crystal & space group & system & theory & calculated band gap [eV] & lab value \\
\hline
intermetallic Pt4Pd & R-3m & biaxially strained by -0.8% in the (0001) plane & DFT (PBE) & 0.00 & - \\
α-quartz silicon dioxide & P3221 & - & DFT-LDA & 6.15 & band gap = 8.9 eV (α-quartz) \\